Calculated properties

PtSeS in C2/m
functional: r2SCAN+rVV10
in-plane electron mass: 0.44 m₀
electron effective mass m_n* (density of states): 1.6 m₀
effective density of states for electrons at T = 300 K: 5e+19 cm⁻³
ΔE to next CB: 0.64 eV
hole mass: 1.2 m₀
in-plane hole mass: 1.3 m₀

MnC10O2N8H8 in P-1
functional: r2SCAN+rVV10
in-plane electron mass: 2.2 m₀
electron effective mass m_n* (density of states): 5.0 m₀
effective density of states for electrons at T = 300 K: 2.8e+20 cm⁻³
energy offset of the next same-spin conduction band: 0.07 eV
hole mass: 12 m₀
in-plane hole mass: 8.0 m₀

Ta2MnF12 in P-1
functional: r2SCAN+U+rVV10
in-plane electron mass: 19 m₀
electron effective mass m_n* (density of states): 9.9 m₀
effective density of states for electrons at T = 300 K: 7.8e+20 cm⁻³
energy offset of the next same-spin conduction band: 0.01 eV
separation between E_c↑ and E_c↓: 0.04 eV
effective hole mass for density of states calculations: 20 m₀

palladium(II) selenite (PdSeO3) in C2/m
functional: r2SCAN+rVV10
in-plane electron mass: 0.85 m₀
electron effective mass m_n* (density of states): 2.0 m₀
effective density of states for electrons at T = 300 K: 6.9e+19 cm⁻³
ΔE to next CB: 1.35 eV
hole mass: 2.1 m₀
in-plane hole mass: 1.4 m₀

CdV2O2F8 in P-1
functional: r2SCAN+rVV10
in-plane electron mass: 27 m₀
electron effective mass m_n* (density of states): 36 m₀
effective density of states for electrons at T = 300 K: 5.4e+21 cm⁻³
ΔE to next CB: 0.00 eV
hole mass: 8.4 m₀
in-plane hole mass: 6.2 m₀

BiPb2LiO4 in Pmmn
functional: r2SCAN+rVV10
in-plane electron mass: 0.60 m₀
electron effective mass m_n* (density of states): 0.71 m₀
effective density of states for electrons at T = 300 K: 1.5e+19 cm⁻³
ΔE to next CB: 0.48 eV
hole mass: 2.0 m₀
in-plane hole mass: 2.4 m₀

C14H24Ag2F4O4S4 in P-1
functional: r2SCAN+rVV10
in-plane electron mass: 7.0 m₀
electron effective mass m_n* (density of states): 7.3 m₀
effective density of states for electrons at T = 300 K: 4.9e+20 cm⁻³
ΔE to next CB: 0.29 eV
hole mass: 4.2 m₀
in-plane hole mass: 6.0 m₀

CrYCl6 in C2
functional: r2SCAN+U+rVV10
in-plane electron mass: 6.8 m₀
electron effective mass m_n* (density of states): 4.7 m₀
effective density of states for electrons at T = 300 K: 2.5e+20 cm⁻³
energy offset of the next same-spin conduction band: 0.05 eV
separation between E_c↑ and E_c↓: 1.15 eV
hole mass: 3.6 m₀

KBr·H2O in Pmma
functional: r2SCAN+rVV10
in-plane electron mass: 0.47 m₀
electron effective mass m_n* (density of states): 0.45 m₀
effective density of states for electrons at T = 300 K: 7.6e+18 cm⁻³
ΔE to next CB: 1.61 eV
hole mass: 4.7 m₀
in-plane hole mass: 4.1 m₀

indium oxide bromide (InOBr) in Pmmn
functional: r2SCAN+rVV10
in-plane electron mass: 0.28 m₀
electron effective mass m_n* (density of states): 0.28 m₀
effective density of states for electrons at T = 300 K: 3.8e+18 cm⁻³
ΔE to next CB: 2.47 eV
hole mass: 1.2 m₀
in-plane hole mass: 0.86 m₀

HgPbBr4 in C2/m
functional: r2SCAN+rVV10
in-plane electron mass: 0.49 m₀
electron effective mass m_n* (density of states): 0.58 m₀
effective density of states for electrons at T = 300 K: 1.1e+19 cm⁻³
ΔE to next CB: 1.54 eV
hole mass: 1.4 m₀
in-plane hole mass: 1.3 m₀

germanous oxide (GeO) in Pca21
functional: r2SCAN+rVV10
in-plane electron mass: 1.1 m₀
electron effective mass m_n* (density of states): 1.8 m₀
effective density of states for electrons at T = 300 K: 6.1e+19 cm⁻³
ΔE to next CB: 0.00 eV
hole mass: 0.96 m₀
in-plane hole mass: 1.5 m₀

Re2CrO8 in C2/m
functional: r2SCAN+U+rVV10
in-plane electron mass: 0.79 m₀
electron effective mass m_n* (density of states): 1.2 m₀
effective density of states for electrons at T = 300 K: 3.3e+19 cm⁻³
energy offset of the next same-spin conduction band: 0.34 eV
hole mass: 7.5 m₀
in-plane hole mass: 5.1 m₀

InCmCl6 in C2
functional: r2SCAN+rVV10
in-plane electron mass: 1.5 m₀
electron effective mass m_n* (density of states): 1.2 m₀
effective density of states for electrons at T = 300 K: 3.2e+19 cm⁻³
energy offset of the next same-spin conduction band: 0.14 eV
separation between E_c↑ and E_c↓: 0.01 eV
hole mass: 3.0 m₀

InSrI2Br in Cmcm
functional: r2SCAN+rVV10
in-plane electron mass: 0.44 m₀
electron effective mass m_n* (density of states): 0.63 m₀
effective density of states for electrons at T = 300 K: 1.2e+19 cm⁻³
ΔE to next CB: 0.61 eV
hole mass: 1.4 m₀
in-plane hole mass: 1.6 m₀

gallium monobromide (GaBr) in C2/m
functional: r2SCAN+rVV10
in-plane electron mass: 0.41 m₀
electron effective mass m_n* (density of states): 0.51 m₀
effective density of states for electrons at T = 300 K: 9e+18 cm⁻³
ΔE to next CB: 0.57 eV
hole mass: 0.19 m₀
in-plane hole mass: 0.13 m₀

TaTe2Cl2 in C2/m
functional: r2SCAN+rVV10
in-plane electron mass: 0.58 m₀
electron effective mass m_n* (density of states): 1.9 m₀
effective density of states for electrons at T = 300 K: 6.4e+19 cm⁻³
ΔE to next CB: 1.33 eV
hole mass: 1.5 m₀
in-plane hole mass: 2.4 m₀

ZrRb2Br8 in C2/m
functional: r2SCAN+rVV10
in-plane electron mass: 0.97 m₀
electron effective mass m_n* (density of states): 9.3 m₀
effective density of states for electrons at T = 300 K: 7.2e+20 cm⁻³
ΔE to next CB: 0.78 eV
hole mass: 2.0 m₀
in-plane hole mass: 8.0 m₀

YAt2Br in C2/m
functional: r2SCAN+rVV10
in-plane electron mass: 0.99 m₀
electron effective mass m_n* (density of states): 2.4 m₀
effective density of states for electrons at T = 300 K: 9.3e+19 cm⁻³
ΔE to next CB: 0.05 eV
hole mass: 0.88 m₀
in-plane hole mass: 1.1 m₀

indium thioiodide (InSI) in P21/c
functional: r2SCAN+rVV10
in-plane electron mass: 0.30 m₀
electron effective mass m_n* (density of states): 0.29 m₀
effective density of states for electrons at T = 300 K: 3.9e+18 cm⁻³
ΔE to next CB: 0.06 eV
hole mass: 1.8 m₀
in-plane hole mass: 1.6 m₀

CuAgBr6 in P-1
functional: r2SCAN+rVV10
in-plane electron mass: 1.0 m₀
electron effective mass m_n* (density of states): 4.4 m₀
effective density of states for electrons at T = 300 K: 2.3e+20 cm⁻³
energy offset of the next same-spin conduction band: 0.34 eV
hole mass: 1.3 m₀
in-plane hole mass: 0.96 m₀

C19H12CoN4O4 in Cc
functional: r2SCAN+rVV10
in-plane electron mass: 2.9 m₀
electron effective mass m_n* (density of states): 2.0 m₀
effective density of states for electrons at T = 300 K: 6.9e+19 cm⁻³
energy offset of the next same-spin conduction band: 0.01 eV
separation between E_c↑ and E_c↓: 0.10 eV
hole mass: 44 m₀

ZrTeS4 in P2/m
functional: r2SCAN+rVV10
in-plane electron mass: 0.42 m₀
electron effective mass m_n* (density of states): 1.7 m₀
effective density of states for electrons at T = 300 K: 5.4e+19 cm⁻³
ΔE to next CB: 0.09 eV
hole mass: 0.26 m₀
in-plane hole mass: 0.19 m₀

HfCsCl14 in P1
functional: r2SCAN+rVV10
in-plane electron mass: 48 m₀
electron effective mass m_n* (density of states): 13 m₀
effective density of states for electrons at T = 300 K: 1.1e+21 cm⁻³
energy offset of the next same-spin conduction band: 2.35 eV
separation between E_c↑ and E_c↓: 2.29 eV
hole mass: 15 m₀